{"compound": "tetragonal Pd9Sb2Te", "space_group": "P4/mmm", "method": "r2SCAN meta-GGA", "states at Fermi level with spin-orbit coupling [per eV per atom]": 0.72}